Formula & Case & Method & Remark & +1/0 CTL referenced to the VBM of amorphous SiO$_{2}$ [eV] & CTL (+1/0) depth below the a-SiO$_{2}$ CBM [eV] \\
\hline
missing oxygen atom near the interface of o-HfO$_{2}$(100) on a-SiO$_{2}$ & 3.3 Å deep in the a-SiO$_{2}$ layer measured from interface 2, bonded to 2 Si & hybrid DFT (HSE06) & one site in one model; a metastable level; this method missed its lab check & 1.31 & 6.16 \\